Simulation summary

Within PBEsol+SOC, Mg2Ti3Ag (P4/mmm) is found to have a DOS within ~0.2 eV of EF of 1.085 states/eV per atom, a largest single-site spin moment (m_max) of 0.680 μB and a magnitude of the largest atomic orbital magnetic moment of 0.008 μB.
InSc3BN5 (Imm2) was studied in PET-OMAD-S (machine-learned potential) (remark: without LO-TO splitting), where its highest Γ-point phonon frequency equals 676 cm^-1.
GaGeIO6 (P312) (lattice parameters set to GaPbIO6 values) was studied in sX-LDA, where its calculated minimum direct energy gap equals 3.210 eV.
Within r²SCAN, ordered In0.5Ga0.5Sb (Pmn21) is found to have a density of 5.568 g/cc, a mean nearest-neighbour distance of 2.699 Å, a lattice parameter along the a axis of 4.467 Å, a lattice parameter b of 7.773 Å, a cell length c of 7.354 Å and a mean bond length between the Sb site and its 4 nearest neighbours of 2.750 Å.
Within r²SCAN, BeMg2Se3 (Cc) is found to have a directionally averaged hole effective mass (harmonic mean) of 0.578 mₑ.
Within SCAN+rVV10, PbAlBHfSe6 (R3) is found to have a formation energy per atom of -0.69 eV per atom.
Within HSE, ordered Mg0.25Cd0.5Zn0.25Se (R3m) is found to have a calculated minimum direct energy gap of 1.879 eV.
Within r²SCAN, Be2Si2AsP3 (C2) is found to have a total (electronic + ionic) dielectric constant of 10.1.
In2Mg2Ba (I4/mmm) (lattice parameters set to BaMg2Au2 values) was studied in LDA, where its lowest Γ-point phonon frequency excluding acoustic modes (imaginary reported as negative) equals 89.60 cm^-1.
Within optB88-vdW, LuIn2Al (P4/mmm) is found to have a V/N of 22.7 A^3/atom.
Within r²SCAN, In2Al2PSbAs2 (Pm) (remark: doubtful) is found to have a directionally averaged hole effective mass (harmonic mean) of 0.180 mₑ.
Al3CuAs2Se2 (P-4m2) was studied in HLE17, where its electron band mass equals 0.17 mₑ.
Within r2SCAN+D3(BJ), Al2Zn2S2Se3 (P-3m1) is found to have a lowest Γ-point phonon frequency excluding acoustic modes (imaginary reported as negative) of -38.55 cm^-1.
GaCuNi2 (I-4m2) was studied in PET-OMat-S (machine-learned potential), where its isotropic shear modulus μ (Hill approximation) equals 51.82 GPa, its VRH Young's modulus equals 140.3 GPa, its stiffness matrix element C11 equals 206.0 GPa, its stiffness matrix element C12 equals 127.5 GPa, its stiffness matrix element C13 equals 146.1 GPa and its stiffness matrix element C33 equals 187.5 GPa.
AgRhTe2 (R-3m) was studied in MACE-MPA-0 (machine-learned potential), where its bulk modulus K equals 62 GPa.
MgHg4Se2Te3 (R3m) was studied in PBE0, where its calculated minimum direct energy gap equals 0.597 eV.
Zn2HgSe3 (C2) was studied in TASK, where its directionally averaged hole effective mass (harmonic mean) equals 0.506 mₑ.
ordered SnSi1.5Ge0.5C2 (R3m) (4.5 GPa) was studied in r2SCAN+SOC, where its DOS within ~0.2 eV of EF equals 0.098 states/eV per atom.
NiGe (P213) was studied in TPSS (remark: doubtful: the average over energy may be far from the value at the Fermi level itself, and can even change the other way), where its DOS within ~0.2 eV of EF equals 0.404 states/eV per atom.
Within r2SCAN+D3(BJ), ordered BaSe0.75Te0.25 (I4/mmm) (remark: doubtful) is found to have an electron band mass of 0.40 mₑ.
Within r²SCAN, V2Ba3O8 (R-3m) (8 GPa) is found to have a total (electronic + ionic) dielectric constant of 14.5. When V2Ba3O8 (R-3m) at ambient pressure is measured, the static permittivity is 11 (ceramic, microwave frequency, sintered at 1600 C).
Within PET-OMAD-S (machine-learned potential), Pd2ScMg2 (C2/m) (uniaxial strain ∥ [001]: +0.8%) is found to have a strain energy of 0.096 meV/atom and an axial stress under uniaxial loading (tensile positive) of 0.086 GPa.
RbKAuSb (P21/m) (on the lattice of RbKAuAs) was studied in r²SCAN, where its mean nearest-neighbour distance equals 3.046 Å and its mean bond length between the Sb site and its 2 nearest neighbours equals 2.639 Å.
Mg6SSe2Te3 (Pm) ((100) plane strained biaxially by +2.4%, remaining dimensions unchanged) was studied in LDA, where its calculated electronic band gap equals 1.88 eV.